Simulation summary

DD-PBE0 predicts that fluorine substituting for oxygen in amorphous indium zinc oxide with In:Zn = 5:1 (Fermi energy set to the CBM, with respect to ½F<sub>2</sub> and ½O<sub>2</sub>) (remark: a learned potential made the glass; not checked against measurements; some sites trap no further electrons; some of its traps are shallow in r2SCAN, and may ionise in a larger cell) has a root-mean-square deviation of the formation energy from its site average, charge -1 of 0.63 eV.
DD-PBE0 gives hydrogen interstitial (H_i) in a-In-Ga-Zn-O with In:Ga:Zn = 3:1:1 (Fermi energy at E<sub>C</sub>, chemical potential set by ½H<sub>2</sub>) (remark: a learned potential made the glass; not checked against measurements) a root-mean-square deviation of the formation energy from its site average, charge +1 of 0.22 eV and a std. dev. of ΔE<sub>f</sub> among defect sites (charge state -1, only hydride sites kept at -1) of 0.25 eV.
HISS gives an O vacancy holding one H in amorphous In-Ga-Zn oxide (In:Ga:Zn = 10:1:1) (Fermi level at the conduction band minimum, against ½O2 and ½H2) (remark: a learned potential made the glass; not checked against measurements) a root-mean-square deviation of the formation energy from its site average, charge +1 of 0.33 eV.
r2SCAN meta-GGA gives chlorine substituting for oxygen in amorphous indium zinc oxide with In:Zn = 2:1 (Fermi energy set to the CBM, with respect to ½Cl<sub>2</sub> and ½O<sub>2</sub>) (remark: a learned potential made the glass; not checked against measurements; the sites that gave a value needn't be typical; some sites trap no further electrons; some of its traps are shallow in r2SCAN, and may ionise in a larger cell) a root-mean-square deviation of the formation energy from its site average, charge -1 of 0.72 eV.
HISS gives H_O (one H on an O site) in amorphous In<sub>2</sub>O<sub>3</sub> (Fermi energy set to the CBM, with respect to ½O<sub>2</sub> and ½H<sub>2</sub>) (remark: a learned potential made the glass; not checked against measurements; only 7 of 21 sites gave a value; some of its traps are shallow in r2SCAN, and may ionise in a larger cell) a root-mean-square deviation of the formation energy from its site average, charge -1 of 0.56 eV.
HSE06 hybrid DFT gives missing oxygen atom in amorphous In-Zn oxide with an In-to-Zn atomic ratio of 1:1 (Fermi energy at E<sub>C</sub>, chemical potential set by ½O<sub>2</sub>) (remark: a learned potential made the glass; not checked against measurements) a root-mean-square deviation of the formation energy from its site average, charge +2 of 0.66 eV.
r2SCAN meta-GGA predicts that fluorine substituting for oxygen in amorphous indium zinc oxide with In:Zn = 1:5 (Fermi energy set to the CBM, with respect to ½F<sub>2</sub> and ½O<sub>2</sub>) (remark: a learned potential made the glass; not checked against measurements) has a root-mean-square deviation of the formation energy from its site average, charge +1 of 0.33 eV.
HSE06 hybrid DFT predicts that a substitutional H on an O site in amorphous indium gallium oxide (In/Ga = 1/2) (Fermi energy set to the CBM, with respect to ½O<sub>2</sub> and ½H<sub>2</sub>) (remark: a learned potential made the glass; not checked against measurements) has a root-mean-square deviation of the formation energy from its site average, charge +1 of 0.36 eV.
HISS gives low-density amorphous InGaZnO<sub>4</sub> (4.75 g/cm³) with one O atom replaced by N (Fermi energy set to the CBM, with respect to ½N<sub>2</sub> and ½O<sub>2</sub>) (remark: a learned potential made the glass; not checked against measurements, and a related check on crystals missed; a single hole may be bound too weakly) a root-mean-square deviation of the formation energy from its site average, charge 0 of 0.25 eV.
HISS predicts that interstitial O in amorphous In-Ga-Zn oxide (In:Ga:Zn = 1:1:4) (Fermi level at the conduction band minimum, against ½O2) (remark: a learned potential made the glass; not checked against measurements, and a related check on crystals missed) has a root-mean-square deviation of the formation energy from its site average, charge 0 of 0.27 eV and a root-mean-square deviation of the formation energy from its site average, charge -2 of 0.43 eV.
HSE06 (relaxed in HSE06) gives interstitial fluorine in amorphous indium zinc oxide (In:Zn = 1:2) (Fermi energy at E<sub>C</sub>, chemical potential set by ½F<sub>2</sub>) (remark: a learned potential made the glass; not checked against measurements) a root-mean-square deviation of the formation energy from its site average, charge -1 of 0.24 eV.
HSE06 hybrid DFT predicts that fluorine substituting for oxygen in amorphous indium gallium oxide with In:Ga = 3:1 (Fermi energy set to the CBM, with respect to ½F<sub>2</sub> and ½O<sub>2</sub>) (remark: a learned potential made the glass; not checked against measurements; some sites trap no further electrons) has a root-mean-square deviation of the formation energy from its site average, charge +1 of 0.40 eV.
HSE06 (relaxed in HSE06) predicts that an O vacancy holding one H in amorphous Ga-Zn oxide (Ga:Zn = 1:5) (Fermi level at the conduction band minimum, against ½O2 and ½H2) (remark: a learned potential made the glass; not checked against measurements; some of its traps are shallow in r2SCAN, and may ionise in a larger cell) has a root-mean-square deviation of the formation energy from its site average, charge -1 of 0.30 eV.
HISS gives oxygen interstitial (O_i) in a-In-Ga-Zn-O with In:Ga:Zn = 1:4:1 (Fermi energy at E<sub>C</sub>, chemical potential set by ½O<sub>2</sub>) (remark: a learned potential made the glass; not checked against measurements, and a related check on crystals missed) a root-mean-square deviation of the formation energy from its site average, charge 0 of 0.37 eV and a root-mean-square deviation of the formation energy from its site average, charge -2 of 0.46 eV.
HSE06 (relaxed in HSE06) gives N occupying the oxygen site in amorphous 3:2:1 In-Ga-Zn oxide (Fermi energy set to the CBM, with respect to ½N<sub>2</sub> and ½O<sub>2</sub>) (remark: a learned potential made the glass; not checked against measurements, and a related check on crystals missed) a root-mean-square deviation of the formation energy from its site average, charge +1 of 0.46 eV, a root-mean-square deviation of the formation energy from its site average, charge 0 of 0.22 eV and a root-mean-square deviation of the formation energy from its site average, charge -1 of 0.33 eV.
HSE06 (relaxed in HSE06) predicts that interstitial hydrogen in amorphous indium gallium oxide (In:Ga = 1:5) (Fermi energy at E<sub>C</sub>, chemical potential set by ½H<sub>2</sub>) (remark: a learned potential made the glass; not checked against measurements) has a root-mean-square deviation of the formation energy from its site average, charge +1 of 0.29 eV and a std. dev. of ΔE<sub>f</sub> among defect sites (charge state -1, only hydride sites kept at -1) of 0.26 eV.